{"formula": "Sn6SiS2O6", "sg": "R3m", "xc": "DFT-LDA", "remark": "doubtful: it includes the strain energy of another functional's geometry", "alloy formation enthalpy from the F-43m parent compounds Sn6SiO8 and Sn6SiS8 [meV atom⁻¹]": 14.48}